First-principles data

4H-carborundum (space group P6_3mc), Sc–B complex (Sc_{Si}–B_{C}), lowest-energy structure taken separately for each charge
functional: HSE06
remark: not checked against measurements
lowest principal value of the force dipole tensor at defect charge q = 0 (positive when it dilates the crystal): 11.2 eV
P2 (q = 0), elastic dipole tensor eigenvalue with P1 ≤ P2 ≤ P3 (positive for expansion): 17.6 eV
maximum eigenvalue of the elastic dipole tensor Pij for q = 0 (positive = expansive): 21.5 eV

HfO2 (space group Pca21), Sc on Hf's site next to Si on Hf's site, in its lowest form at each charge
functional: DD-r2SCAN
remark: the supercell may bias an open shell's anisotropy; not checked against measurements
P_min (q = -2, EF at VBM), lowest principal value of the elastic dipole tensor Pij (P > 0 for expansion): 3.1 eV
elastic dipole P_mid (intermediate eigenvalue, positive for outward expansion of the crystal), charge -2, EF = VBM: 7.6 eV
largest eigenvalue of the defect force-dipole tensor at charge -2, with the Fermi level at the valence band edge (positive when the defect expands the lattice): 11.1 eV

alpha-aluminum(III) oxide (space group R-3c), O–Y complex (O_{i}–Y_{Al}), lowest-energy structure taken separately for each charge
functional: DD-r2SCAN
remark: the supercell may bias an open shell's anisotropy; not checked against measurements
P_min (q = +2, EF at VBM), lowest principal value of the elastic dipole tensor Pij (P > 0 for expansion): 33.0 eV
elastic dipole P_mid (intermediate eigenvalue, positive for outward expansion of the crystal), charge +2, EF = VBM: 40.6 eV
largest eigenvalue of the defect force-dipole tensor at charge +2, with the Fermi level at the valence band edge (positive when the defect expands the lattice): 52.6 eV

wurtzite gallium mononitride, Ca–Ca complex (Ca_{Ga}–Ca_{Ga}), lowest-energy structure taken separately for each charge
functional: r²SCAN
remark: not checked against measurements
P_min (q = -1, EF at VBM), lowest principal value of the elastic dipole tensor Pij (P > 0 for expansion): 21.4 eV
elastic dipole P_mid (intermediate eigenvalue, positive for outward expansion of the crystal), charge -1, EF = VBM: 29.5 eV
largest eigenvalue of the defect force-dipole tensor at charge -1, with the Fermi level at the valence band edge (positive when the defect expands the lattice): 29.7 eV

ordered Hf0.5Zr0.5O2 (space group Pc), Y–W complex (Y_{Zr}–W_{Hf}), ordered alloy, ground-state structure in each charge state
functional: r²SCAN
remark: the supercell may bias an open shell's anisotropy; not checked against measurements
lowest principal value of the force dipole tensor at defect charge q = 0 (positive when it dilates the crystal): 1.5 eV
P2 (q = 0), elastic dipole tensor eigenvalue with P1 ≤ P2 ≤ P3 (positive for expansion): 2.9 eV
maximum eigenvalue of the elastic dipole tensor Pij for q = 0 (positive = expansive): 6.0 eV